Calculated properties

A two-dimensional structure of NbTeSe was studied in DFT-PBEsol, where its mean distance to the closest neighbouring atom equals 2.647 angstrom, its vertical distance between the top and bottom atoms equals 3.486 angstrom, its lattice parameter along the a axis equals 3.526 angstrom and its average Te-site bond length (3 nearest neighbors) equals 2.790 angstrom.
Within DFT-PBE, CuGaSe2 (I41/amd) is found to have a heat of formation of -0.26 eV per atom. When CuGaSe2 (I-42d) is measured, the formation enthalpy is -316.6 kJ/mol.